Simulation summary

## CaInSn<sub>2</sub>N<sub>2</sub> [P-3m1, no. 164]
r²SCAN+rVV10 results
net magnetization: 0.00 μB per atom